Simulation summary

r2SCAN run on Cl replacing Al at the coincidence interface between NiAl(110) and Ru(0001), minimum-energy site, one solute / 0.93 nm², 8:15 surface supercell match, θ = 30°, Ru strains -0.2% and -2.2% (remark: an idealized interface, with no sites tried inside the Ru) finished: nearest Ni neighbor distance of the Cl solute = 2.26 Å, nearest Ru neighbor distance of the Cl solute = 2.33 Å, nearest Al neighbor distance of the Cl solute = 2.81 Å, Q_Bader(Cl solute) = -0.61 e, V_Voronoi of the Cl solute = 13.6 Å³
r2SCAN run on Cl substituting for Ni at the (101) twin boundary in MnP-type NiSi, most stable site, one solute atom per 1.01 nm² finished: nearest Ni neighbor distance of the Cl solute = 2.21 Å, nearest Si neighbor distance of the Cl solute = 2.98 Å, Q_Bader(Cl solute) = -0.59 e, V_Voronoi of the Cl solute = 16.6 Å³